rutile VO2 (P42/mnm), P substituting for O, 1 in 16 by DFT-HSE06 (remark: doubtful: the cell isn't fully relaxed) => energy of substitution 4.3 eV
RhF3 (Fd-3m), O substituting for F, 4.17% O by DFT-r2SCAN => calculated largest spacing between adjacent energy levels near the Fermi level 0.936 eV, calculated HOMO-LUMO energy gap ΔE<sub>HL</sub> 0.936 eV
hexagonal La<sub>5</sub>AgPb<sub>3</sub> (P6<sub>3</sub>/mcm, #193), substitutional Sr impurity at the La site (14-fold site), 1 in 20 by DFT-PBEsol => energy of substitution 0.1 eV
AgInGeO4 (I-4), (100) surface, 13.5 Å film by DFT-HSE06 => IP 8.2 eV